Calculated properties

Task: estimate the PBEsol result for Al2 As1 P1 (space group P3m1).
Answer: softest optical mode frequency at q = 0 (negative if unstable) 82.76 cm^-1

Task: estimate the EAM (force field) result for TiAl (titanium monoaluminide) (space group P-6m2) (ε_biax = +2% in the (0001) plane).
Answer: softest optical mode frequency at q = 0 (negative if unstable) 179.4 cm^-1

Q: What does PBEsol give for Cd1 Mn1 Se2 (space group R3m) (remark: not the ground state)?
A: The softest optical mode frequency at q = 0 (negative if unstable) is 34.11 cm^-1.

Q: What does r2SCAN give for La2 O6 Sc1 Y1 (space group P2_1/c)?
A: The softest optical mode frequency at q = 0 (negative if unstable) is 86.81 cm^-1.

Task: estimate the r2SCAN result for IrSn2 (space group Fm-3m).
Answer: softest optical mode frequency at q = 0 (negative if unstable) 144.2 cm^-1

Q: What does ADP (force field) give for hcp zirconium (ε_biax = -1.2% in the (0001) plane)?
A: The softest optical mode frequency at q = 0 (negative if unstable) is 82.02 cm^-1.

Q: What does MACE-MPA-0 (machine-learned potential) give for Gd1 H2 O4 Y1 (space group Pm)?
A: The softest optical mode frequency at q = 0 (negative if unstable) is 136.6 cm^-1.

Q: What does Stillinger-Weber (force field) give for wurtzite cadmium monosulfide (ε_biax = -2.4% in the (0001) plane)?
A: The softest optical mode frequency at q = 0 (negative if unstable) is 97.26 cm^-1.

Task: estimate the Stillinger-Weber (force field) result for CdHgTe2 (space group P-4m2) (+2% biaxial strain in the (100) plane).
Answer: softest optical mode frequency at q = 0 (negative if unstable) 62.67 cm^-1

Task: estimate the PET-OMAD-S (machine-learned potential) result for K2 O6 Ti1 W1 (space group R3m).
Answer: softest optical mode frequency at q = 0 (negative if unstable) 155.1 cm^-1

Q: What does PBE+D3(BJ) give for In3GaSe2S2 (space group P3m1)?
A: The softest optical mode frequency at q = 0 (negative if unstable) is 20.07 cm^-1.

Q: What does PBEsol give for Mn2InB2 (space group Cmmm)?
A: The softest optical mode frequency at q = 0 (negative if unstable) is 97.47 cm^-1.

Task: estimate the PBE result for TaWN2 (space group Pmm2) (+2% biaxial strain in the (010) plane).
Answer: softest optical mode frequency at q = 0 (negative if unstable) 110.7 cm^-1

Task: estimate the PBE result for an isolated sheet of TaS2 (tantalum disulphide) (in-plane εxx = εyy = +2%).
Answer: softest optical mode frequency at q = 0 (negative if unstable) 201.8 cm^-1

Task: estimate the PBEsol result for hexagonal-diamond Ge (space group P63/mmc) (+0.5% uniaxial strain along [11-20]).
Answer: softest optical mode frequency at q = 0 (negative if unstable) 46.49 cm^-1

Q: What does PBEsol give for wurtzite BeS (space group P63mc) (at 10 GPa)?
A: The softest optical mode frequency at q = 0 (negative if unstable) is 148.9 cm^-1 and the relative permittivity εr (electronic contribution, averaged over directions) is 5.593.

Task: estimate the PBEsol result for Al2 La1 O6 Sc1 (space group Imm2) (P = 1.5 GPa).
Answer: softest optical mode frequency at q = 0 (negative if unstable) -125.5 cm^-1, relative permittivity εr (electronic contribution, averaged over directions) 4.624 and directionally averaged long-wavelength refractive index 2.150

Q: What does PET-MAD-S 1.6 (machine-learned potential) give for Ag1 Na1 O1 (space group F-43m) (ε_biax = -2% in the (001) plane)?
A: The softest optical mode frequency at q = 0 (negative if unstable) is 148.1 cm^-1.

Task: estimate the PET-MAD-S 1.6 (machine-learned potential) result for Cd2 Hg1 Mg1 S4 (space group Amm2).
Answer: softest optical mode frequency at q = 0 (negative if unstable) 25.33 cm^-1

Task: estimate the r2SCAN+D3(BJ) result for CdI2-type magnesium diiodide (space group P-3m1) (ε_biax = +2.4% in the (0001) plane).
Answer: softest optical mode frequency at q = 0 (negative if unstable) 65.68 cm^-1

Task: estimate the MACE-MPA-0 (machine-learned potential) result for MgGeO3 (space group R32).
Answer: softest optical mode frequency at q = 0 (negative if unstable) 198.5 cm^-1

Q: What does PBE give for In2 N5 Sc3 (space group R-3m) (under biaxial strain of +1.5% in the (0001) plane, other dimensions fixed)?
A: The softest optical mode frequency at q = 0 (negative if unstable) is 75.06 cm^-1.

Task: estimate the PET-OMat-S (machine-learned potential) result for C15 NaPt2 (space group Fd-3m) (at 2.5 GPa).
Answer: softest optical mode frequency at q = 0 (negative if unstable) 65.69 cm^-1

Q: What does MACE-MPA-0 (machine-learned potential) give for rutile tin(IV) oxide (ε_biax = +1% in the (001) plane)?
A: The softest optical mode frequency at q = 0 (negative if unstable) is 120.7 cm^-1.

Task: estimate the PET-OMat-S (machine-learned potential) result for TaWCrC (space group P-3m1).
Answer: softest optical mode frequency at q = 0 (negative if unstable) 28.98 cm^-1

Q: What does PBE give for GaNbC2 (space group P63mc)?
A: The softest optical mode frequency at q = 0 (negative if unstable) is 72.62 cm^-1.

Q: What does PBE give for F1 H1 Y1 (space group F-43m) (P = 12 GPa)?
A: The softest optical mode frequency at q = 0 (negative if unstable) is 352.9 cm^-1.

Task: estimate the PET-OMAD-S (machine-learned potential) result for HfNb3Si4 (space group Pmm2).
Answer: softest optical mode frequency at q = 0 (negative if unstable) 59.96 cm^-1

Q: What does vdW-DF-cx give for hcp Au (space group P63/mmc)?
A: The softest optical mode frequency at q = 0 (negative if unstable) is 47.28 cm^-1.

Q: What does PET-MAD-S 1.6 (machine-learned potential) give for Au1 Li1 Se1 (space group P6_3/mmc) (in the unit cell of LiAuTe)?
A: The softest optical mode frequency at q = 0 (negative if unstable) is -154.3 cm^-1.

Task: estimate the MACE-MPA-0 (machine-learned potential) result for In3 K1 P4 Sr1 (space group P-43m).
Answer: softest optical mode frequency at q = 0 (negative if unstable) 50.68 cm^-1

Q: What does SevenNet-l3i5 (machine-learned potential) give for C1 Hf1 N1 V1 (space group P3m1)?
A: The softest optical mode frequency at q = 0 (negative if unstable) is 180.5 cm^-1.